{"formula": "titanium mononitride (TiN)", "case": "Sb substituting for Ti (SbTi), 1-in-27 replacement", "xc": "WC", "density of states within about 0.4 eV of the Fermi level [states/eV per atom]": 0.397}
{"formula": "(010)-oriented Ca2Sr3Ba4 surface", "sg": "No. 12", "case": "10.0 Å thick film", "xc": "vdW-DF3-opt2", "remark": "doubtful: it includes the strain energy of another functional's geometry", "surface energy [J/m²]": 0.40}
{"formula": "Sb4SiSe7S", "sg": "No. 160", "xc": "GGA-PBEsol", "volume [Å³ per atom]": 27.8}
{"formula": "Au3BaGe", "sg": "No. 129", "case": "In substituting for Au (InAu) (site 1 of 3), 8.33% In doping", "xc": "LDA", "density of states within about 0.4 eV of the Fermi level [states/eV per atom]": 0.392}
{"formula": "AcCsTe2", "sg": "No. 166", "xc": "PET-OMat-S (machine-learned potential)", "bulk modulus [GPa]": 22}
{"formula": "RuMo2Te4", "sg": "No. 2", "xc": "r²SCAN", "lattice constant a [Å]": 7.103, "lattice constant b [Å]": 7.111, "lattice constant c [Å]": 7.236, "density [g/cm³]": 7.359, "mean distance to the nearest neighbour [Å]": 2.671, "shortest distance between two atoms [Å]": 2.655}
{"formula": "MgCdHf2Ti2O10", "sg": "Cm", "xc": "LDA", "remark": "doubtful", "hole mass (harmonic mean over directions) [m_e]": 4.774}
{"formula": "MgZnCd3STe4", "sg": "Cc", "xc": "HSE", "calculated band gap [eV]": 1.65}
{"formula": "AlMo14W", "sg": "No. 123", "case": "neutral O interstitial (O_i), 32-atom simulation cell, with respect to the elemental phases", "xc": "GGA-PBEsol", "formation energy [eV]": -1.71}
{"formula": "zinc-blende ZnS", "sg": "F-43m", "case": "Ta substituting for Zn, 1 in 27", "xc": "MACE-MPA-0 (machine-learned potential)", "substitution energy [eV]": 2.10}
{"formula": "W5NbTa2", "sg": "No. 25", "case": "neutral W antisite on the Ta site (WTa) (12-fold site), 32-atom supercell", "xc": "r²SCAN", "density of states within about 0.4 eV of the Fermi level [states/eV per atom]": 0.717}
{"formula": "Ag7Au3", "sg": "No. 12", "xc": "EAM (force field)", "volume [Å³ per atom]": 16.8}